Simulation summary

Formula; System; Functional; Remark; Result
Si(001)-(2×1):H surface with SB steps of the nonrebonded type, bare only at the reaction site; "reaction GeH3* + H* → GeH2* + H2(g) (elimination from an adsorbed fragment; the group's H leaves with the other site's H) at two neighbouring atoms of a step's edge (Si-GeH3 and Si-H), slab model with a 4.73 nm² lateral cell"; transition-state theory on rev-vdW-DF2//r2SCAN+rVV10; not checked against measurements; "log10 of the rate constant of crossing the barrier in s⁻¹ (400 °C) -1.1; log10 of the rate constant of crossing the barrier in s⁻¹ (600 °C) 2.6; log10 of the rate constant of crossing the barrier in s⁻¹ (800 °C) 4.9; log10 of the rate constant of crossing the barrier in s⁻¹ (1000 °C) 6.5"
otherwise clean (10-10)-oriented GaN surface; "reaction NH2* → NH* + H* (decomposition of an adsorbed fragment; the group's H moves to a surface N atom that is three or more bonds from its site, and its N atom bonds to a surface Ga atom that is two bonds from its site) at two bonded surface atoms (Ga-NH2 and N-H), slab model with a 1.32 nm² lateral cell"; transition-state theory on ωB97M-V//r2SCAN+rVV10; r2SCAN+rVV10 missed its lab check on barriers; "log10 of the rate constant of crossing the barrier in s⁻¹ (from an intermediate, 700 °C) 4.7; log10 of the rate constant of crossing the barrier in s⁻¹ (from an intermediate, 900 °C) 6.1; log10 of the rate constant of crossing the barrier in s⁻¹ (from an intermediate, 1100 °C) 7.1"
otherwise H-covered Si(001)-2×1; "reaction BH2* + H* → BH* + H2(g) (elimination from an adsorbed fragment; the group's H leaves with the other site's H) at the two atoms of one dimer (Ge-BH2 and Ge-H), 2.36 nm² cell"; transition-state theory on RPBE//r2SCAN+rVV10; "not checked against measurements; other bonds change too; the surface rearranged as it relaxed"; "log10 of the rate constant of crossing the barrier in s⁻¹ (from the start of the path, 400 °C) 3.9; log10 of the rate constant of crossing the barrier in s⁻¹ (from the start of the path, 600 °C) 6.4; log10 of the rate constant of crossing the barrier in s⁻¹ (from the start of the path, 800 °C) 8.0; log10 of the rate constant of crossing the barrier in s⁻¹ (from the start of the path, 1000 °C) 9.1"
β-Si3N4(0001) with 6.0 NH2 and 6.0 NH per nm²; "reaction N-H* + N-HfCl3* → (N)2HfCl2* + HCl (later ligand exchange; following N-H* + HfCl4 → N-HfCl3* + HCl; the grafted Hf is bonded to one N and three NH2 of the surface), 1.50 nm² cell"; transition-state theory on HSE06-D3(BJ)//r2SCAN+rVV10; "r2SCAN+rVV10 missed its lab check on barriers; the products lie above the transition state"; "log10 of the rate constant of crossing the barrier in s⁻¹ (100 °C) -1.1; log10 of the rate constant of crossing the barrier in s⁻¹ (200 °C) 2.1; log10 of the rate constant of crossing the barrier in s⁻¹ (300 °C) 4.2; log10 of the rate constant of crossing the barrier in s⁻¹ (400 °C) 5.7"
a-SiO2 with 4.1 OH/nm²; reaction O-H* + Si(nPr)(OMe)3 → O-Si(OMe)3* + C3H8 (first ligand exchange), slab model with a 1.45 nm² lateral cell; transition-state theory on ωB97M-V//r2SCAN+rVV10 with a CCSD(T) cluster correction; "r2SCAN+rVV10 missed its lab check on barriers; one patch of a glass that a learned potential made"; "log10 of the rate constant of crossing the barrier in s⁻¹ (from the adsorbed state, 100 °C) -18.2; log10 of the rate constant of crossing the barrier in s⁻¹ (from the adsorbed state, 200 °C) -11.7; log10 of the rate constant of crossing the barrier in s⁻¹ (from the adsorbed state, 300 °C) -7.4; log10 of the rate constant of crossing the barrier in s⁻¹ (from the adsorbed state, 400 °C) -4.4"
(01-12) face of α-AlF3 after addition of one AlF3 formula unit; ligand transfer F* + AlCl(CH3)2 → CH3* + AlFCl(CH3), which hands CH3 to the added Al atom (originally bonded to 5 F), periodic surface cell, 1.92 nm² in area; transition-state theory on HSE06-D3(BJ)//r2SCAN+rVV10; "r2SCAN+rVV10 missed its lab check on barriers; a higher saddle may lie on the way; the barrier may be largely the molecule's release from another site; the products lie above the transition state"; "log10 of the rate constant of crossing the barrier in s⁻¹ (from the adsorbed state, 150 °C) -9.6; log10 of the rate constant of crossing the barrier in s⁻¹ (from the adsorbed state, 250 °C) -5.2; log10 of the rate constant of crossing the barrier in s⁻¹ (from the adsorbed state, 350 °C) -2.3"
GaN(0001) with H background coverage around the reaction site; reaction CH3* + H* → CH4(g) (recombinative desorption) at two neighbouring top atoms (B-CH3 and Ga-H), H coverage of 3/4 monolayer, surface supercell of 1.05 nm²; transition-state theory on rev-vdW-DF2//r2SCAN+rVV10; r2SCAN+rVV10 missed its lab check on barriers; "log10 of the rate constant of crossing the barrier in s⁻¹ (from an intermediate, 700 °C) 2.3; log10 of the rate constant of crossing the barrier in s⁻¹ (from an intermediate, 900 °C) 4.2; log10 of the rate constant of crossing the barrier in s⁻¹ (from an intermediate, 1100 °C) 5.6"
hydroxylated α-Al2O3(0001), with 15.3 bridging OH per nm²; "reaction O-H* + O-InMe2* → (O)2InMe* + CH4 (later ligand exchange; following O-H* + InMe3 → O-InMe2* + CH4; the grafted In is bonded to one O and one OH of the surface), 1.37 nm² cell"; transition-state theory on rev-vdW-DF2//r2SCAN+rVV10; r2SCAN+rVV10 missed its lab check on barriers; "log10 of the rate constant of crossing the barrier in s⁻¹ (100 °C) 1.5; log10 of the rate constant of crossing the barrier in s⁻¹ (200 °C) 3.9; log10 of the rate constant of crossing the barrier in s⁻¹ (300 °C) 5.5; log10 of the rate constant of crossing the barrier in s⁻¹ (400 °C) 6.6"
amorphous HfO2 with 6.7 OH per nm²; "reaction O-H* + O-Hf(NEtMe)3* → (O)2Hf(NEtMe)2* + HNEtMe (later ligand exchange; following O-H* + Hf(NEtMe)4 → O-Hf(NEtMe)3* + HNEtMe; the grafted Hf is bonded to two O and one OH of the surface), 1.19 nm² cell"; transition-state theory on HSE06-D3(BJ)//r2SCAN+rVV10; "r2SCAN+rVV10 missed its lab check on barriers; one patch of a glass that a learned potential made; the products lie above the transition state"; "log10 of the rate constant of crossing the barrier in s⁻¹ (from the start of the path, 100 °C) 9.4; log10 of the rate constant of crossing the barrier in s⁻¹ (from the start of the path, 200 °C) 10.0; log10 of the rate constant of crossing the barrier in s⁻¹ (from the start of the path, 300 °C) 10.4; log10 of the rate constant of crossing the barrier in s⁻¹ (from the start of the path, 400 °C) 10.6"
hydroxylated anatase TiO2(001), with 4.7 terminal OH per nm²; etch step *Ti + *OH + HF(g) + H2O(g) → *Ti-F + H2O(g) + H2O(g) (HF turning OH into H2O, with H2O as the proton's relay), 1.28 nm² cell; transition-state theory on HSE06-D3(BJ)//r2SCAN+rVV10; "not checked against measurements; the products lie above the transition state"; "log10 of the rate constant of crossing the barrier in s⁻¹ (from the adsorbed state, 25 °C) 1.3; log10 of the rate constant of crossing the barrier in s⁻¹ (from the adsorbed state, 250 °C) 6.0; log10 of the rate constant of crossing the barrier in s⁻¹ (from the adsorbed state, 600 °C) 8.5"
otherwise clean Ge(001)-2×1; "reaction In(CH3)2* → InCH3* + CH3* (decomposition of an adsorbed fragment; the group's CH3 moves to a surface Ge atom that is bonded to its site, and its In atom bonds to a surface Ge atom that is two bonds from its site) at neighbouring atoms of two dimers in one row (Ge-In(CH3)2 and Ge-CH3), 2.56 nm² cell"; transition-state theory on rev-vdW-DF2//r2SCAN+rVV10; "r2SCAN+rVV10 missed its lab check on barriers; a lower path may exist; the surface rearranged as it relaxed"; "log10 of the rate constant of crossing the barrier in s⁻¹ (300 °C) 6.2; log10 of the rate constant of crossing the barrier in s⁻¹ (400 °C) 7.1; log10 of the rate constant of crossing the barrier in s⁻¹ (500 °C) 7.7"
W(110) bearing 0.9 terrace F per nm²; etch step *W + *F → WF(g) (the W is an adatom, and takes F from the terrace), periodic surface cell, 1.13 nm² in area; transition-state theory on RPBE//r2SCAN+rVV10; "not checked against measurements; a higher saddle may lie on the way; the products lie above the transition state; the saddle may be that of another motion"; "log10 of the rate constant of crossing the barrier in s⁻¹ (25 °C) 8.8; log10 of the rate constant of crossing the barrier in s⁻¹ (250 °C) 10.5; log10 of the rate constant of crossing the barrier in s⁻¹ (600 °C) 11.5"